DFT results

SCAN+rVV10 run on SnGeSeTe (Pmc21) finished: m_h* (harmonic average over directions) = 0.404 m_e
r2SCAN run on MgLa2 (Cmcm) finished: longest La bond length in the first coordination shell = 4.190 Å
HSE06 run on HfGa2 (Cmcm) (remark: without LO-TO splitting) finished: highest optical phonon frequency at Γ = 228 1/cm
mBEEF run on Ga1 Sc1 Zr1 (P4/nmm, tetragonal) finished: density of states within about 0.2 eV of the Fermi energy = 0.755 states/eV per atom
r2SCAN run on Cd4 Mg1 S1 Se4 (Imm2, orthorhombic) finished: calculated direct band gap = 1.390 eV
MACE-MPA-0 (machine-learned potential) run on Al3 Ga1 Rh4 (P4/mmm, tetragonal) finished: B_0 = 201 GPa
PET-OMat-S (machine-learned potential) run on Mo1 V5 (C2/m, monoclinic) finished: atomic volume = 13.8 A^3/atom
r2SCAN run on Ir2 Mo1 Ti3 (Cmmm, orthorhombic), ε_biax = -1% in the (001) plane finished: longest Ti bond length in the first coordination shell = 2.698 Å, ε_zz (z normal to the (001) plane) = 1.133 %
GLLB-SC run on As1 Ba1 P1 S8 Ti1 (P3, trigonal) finished: m_h* (harmonic average over directions) = 1.231 m_e
r2SCAN run on Ga3 Hf1 Ir3 Mg3 Ti2 (Imm2, orthorhombic) (remark: doubtful) finished: CBM effective mass = 2.28 m_e
r2SCAN run on Co1 N1 Pd1 Pt2 (P4/mmm, tetragonal) (remark: doubtful) finished: frequency of the lowest Γ-point optical mode (negative values denote imaginary frequencies) = -46.29 1/cm
HSE06 run on tantalum hemicarbide (Fd3̄m, cubic) finished: calculated energy gap = 0.00 eV; vs measured: Ta2C (hexagonal L'3 type, P63/mmc): band gap = 0 eV (a metal, no gap)